When a neutral N vacancy defect (VN) (next to 2 Ga and 2 In) in AlGa$_2$In$_3$N$_6$ [#3] (24-atom simulation cell) is calculated with DD-PBE0, the computed energy gap between occupied and unoccupied states is 0.000 eV.